crystal; space group; functional; result; experiment
CsPd5Te2Tl; #123; r2SCAN+rVV10; "crystallographic density Dx 9.01 g/cc; E_hull (compound itself excluded from the hull) -28 meV per atom; energy of cohesion 3.90 eV per atom; electronic DOS g(EF) 0.35 per eV per atom"; -
lithium zinc orthogermanate; #119; DFT-r2SCAN; "crystallographic density Dx 5.06 g/cc; E_hull (compound itself excluded from the hull) 140 meV per atom; energy of cohesion 4.39 eV per atom"; -
MgRh4Al3; Im-3m; DFT-r2SCAN; "crystallographic density Dx 7.98 g/cc; E_hull (compound itself excluded from the hull) 6 meV per atom; energy of cohesion 5.34 eV per atom; electronic DOS g(EF) 0.18 per eV per atom"; -
HgZn3Al2; P63/mmc; DFT-r2SCAN; "crystallographic density Dx 7.54 g/cc; energy of cohesion 1.90 eV per atom; electronic DOS g(EF) 0.298 per eV per atom"; -
ThSiTe; I4/mmm; r2SCAN+rVV10; "crystallographic density Dx 8.08 g/cc; E_hull (compound itself excluded from the hull) 30 meV per atom; energy of cohesion 5.58 eV per atom; electronic DOS g(EF) 0.20 per eV per atom"; ThSiTe (tetragonal): density 8.07 g/cm³ (powder, calculated from X-ray cell)
lutetium oxide fluoride; #166; optB86b-vdW; "crystallographic density Dx 8.36 g/cc; E_hull (compound itself excluded from the hull) 114 meV per atom"; -
digallium trisulfide; #166; r2SCAN+rVV10; "crystallographic density Dx 4.15 g/cc; E_hull (compound itself excluded from the hull) 145 meV per atom; energy of cohesion 3.73 eV per atom"; Ga2S3 (Cc): density 3.7 g/cm³, cohesive energy 3.92 eV per atom (heats of formation)
Ca(HSeO3)2·H2O; P-1; r2SCAN+rVV10; "crystallographic density Dx 3.28 g/cc; E_hull (compound itself excluded from the hull) -5 meV per atom; energy of cohesion 4.02 eV per atom"; -
AgCuHoIn; #129; DFT-r2SCAN; "crystallographic density Dx 9.77 g/cc; electronic DOS g(EF) 0.322 per eV per atom"; -
tetragonal CrF3Rb perovskite; -; r2SCAN+rVV10; "crystallographic density Dx 4.33 g/cc; energy of cohesion 4.37 eV per atom"; -
BaHg2As2; I4/mmm; DFT-r2SCAN; "crystallographic density Dx 8.56 g/cc; E_hull (compound itself excluded from the hull) 124 meV per atom; energy of cohesion 2.21 eV per atom; electronic DOS g(EF) 0.34 per eV per atom"; -
Co2CsNbS6; #5; DFT-r2SCAN; "crystallographic density Dx 3.67 g/cc; E_hull (compound itself excluded from the hull) 33 meV per atom; energy of cohesion 4.32 eV per atom"; -